Computed values

crystal	symmetry	system	experiment	functional	remark	result
orthorhombic ordered TiSn$_{1.5}$Si$_{0.5}$	Pmma	-	-	Ziman's formula (on r2SCAN's electron-phonon coupling, with PBEsol's spin-orbit correction)	-	temperature coefficient of the phonon-limited resistivity at 300 K (r2SCAN, with any spin-orbit correction) 0.376 % per K
rhombohedral Nd$_{6}$IrO$_{12}$	R$\bar{3}$	-	-	r2SCAN with the gap of HSE06, with independent particles	-	film extinction coefficient at 365 nm 0.97; real part of the film's complex refractive index at 365 nm 2.16
thortveitite-type cadmium diarsenate	-	-	-	PBE0	-	magnetization M 0.00 Bohr magnetons per atom
stannite-type Cu$_{2}$CdSiTe$_{4}$	-	-	-	r²SCAN	-	clamped-ion permittivity ε$_{∞}$ computed with the r2SCAN functional 10.76
1T-platinum disulphide	-	-	density = 7.66 g/cm³ (hexagonal, powder)	r2SCAN+D4	-	mass density 7.58 g/cm³; decomposition energy (negative if stable) -87 meV atom⁻¹
hexagonal zinc monoselenide	P6$_{2}$22	-	-	r2SCAN's bands fitted to HSE06's (with spin-orbit coupling)	-	HSE06 band gap of the underlying bands, including spin–orbit coupling 1.84 eV
cubic ordered Hf$_{0.5}$Zr$_{0.5}$Fe$_{2}$	F$\bar{4}$3m	-	-	r²SCAN	-	degree of cancellation of the positive thermal expansivity contribution by negative-γ phonon modes at T = 300 K (r2SCAN meta-GGA) 0.00 %; direction-averaged CLTE at 300 K (full QHA with r2SCAN) 8.2 10⁻⁶/K
monoclinic Ta$_{2}$Nb$_{5}$W$_{5}$	C2/m	-	-	r²SCAN	-	magnetization M 0.00 Bohr magnetons per atom
monoclinic Cu$_{2}$HgSiTe$_{3}$S	Cm	-	-	r2SCAN+rVV10	-	largest principal value of the r2SCAN BTE lattice thermal conductivity tensor at 300 K 1.53 W/m-K
rhombohedral LaZr$_{4}$Se$_{8}$	R$\bar{3}$m	-	-	r²SCAN	-	magnetization M 0.00 Bohr magnetons per atom
orthorhombic Rb$_{6}$Si$_{10}$O$_{23}$	Amm2	-	-	r²SCAN	-	elastic shear modulus 31 GPa; elastic modulus (E) 73 GPa
ilmenite-type calcium metastannate	-	-	-	r²SCAN	-	magnetization M 0.00 Bohr magnetons per atom
cubic La$_{6}$Ni$_{6}$P$_{17}$	I$\bar{4}$3m	-	-	r2SCAN, quasi-harmonic to first order	-	direction-averaged linear expansion coefficient α$_{L}$(300 K) computed with the r2SCAN functional 8.4 10⁻⁶/K; mean linear CTE (300–1000 K, r2SCAN) 9.2 10⁻⁶/K; r2SCAN Grüneisen parameter γ at 300 K 1.311; r2SCAN thermal pressure coefficient at 300 K 2.62 MPa/K
SrLaSi4	I-4m2	-	-	r²SCAN	-	K$_{0}$ 70 GPa
orthorhombic Os$_{2}$Ge$_{3}$	Pbcn	temperature: 300, mass of: Os, mass: 101.1	-	Boltzmann equation in r2SCAN, with Os's mass set to 101.1	-	orientation-averaged phonon thermal conductivity at 300 K from the Boltzmann transport equation using r²SCAN and a modified mass for one element 3.84 W/m-K; maximum directional κ$_{L}$ at 300 K from the r2SCAN phonon Boltzmann transport equation with one element's mass modified 4.69 W/m-K; lowest directional κ$_{L}$ at 300 K (r2SCAN, phonon BTE, mass of one element altered) 3.18 W/m-K; ratio of maximum to minimum directional lattice thermal conductivity at 300 K from the Boltzmann transport equation with r2SCAN and an altered atomic mass for one element 1.48; mean phonon thermal conductivity of the isotopically pure crystal at 300 K from the Boltzmann transport equation in r2SCAN, with the mass of one element altered 3.93 W/m-K; mean relative phonon linewidth at 300 K (BTE, r2SCAN, one element's mass changed) 1.28 %
Cu5Zn2Ge	I4/mmm	-	-	r²SCAN	-	elastic shear modulus 38 GPa; elastic modulus (E) 103 GPa
tetragonal BeCdSn$_{2}$P$_{4}$	I$\bar{4}$	-	-	r²SCAN	-	largest principal value of the r2SCAN BTE lattice thermal conductivity tensor at 300 K 18.55 W/m-K
tetragonal Mg$_{4}$TeSe$_{2}$S	P$\bar{4}$m2	-	-	r2SCAN+rVV10	-	mass density 3.22 g/cm³; decomposition energy (negative if stable) 48 meV atom⁻¹; atomisation energy per atom 3.65 eV per atom
orthorhombic HfMoTc	Cmcm	-	-	r2SCAN+rVV10, for the best-conducting or the mean polarisation	above a zero of ε1 at 1.07 eV that is too damped to count	lowest plasmon energy for the most conductive or the average polarisation 21.44 eV
orthorhombic HfMoN$_{2}$(103) surface	Pnma	-	-	r²SCAN	-	surface energy σ 2.02 J/m2
trigonal AlSnO$_{3}$	P$\bar{3}$1m	-	-	r²SCAN	-	V/N 13.8 Å^3/atom
Pb3SnTe4	P4/mmm	-	-	r2SCAN+rVV10	-	elastic shear modulus 28 GPa; elastic modulus (E) 70 GPa
Y2Au	Pnma	-	-	rev-vdW-DF2	-	mass density 8.03 g/cm³; decomposition energy (negative if stable) -47 meV atom⁻¹; density of states at the Fermi energy 0.97 per eV per atom
orthorhombic CaNb$_{2}$O$_{4}$	Pbcm	start: r²SCAN	-	GW (G0W0@r2SCAN)	-	computed energy gap 2.09 eV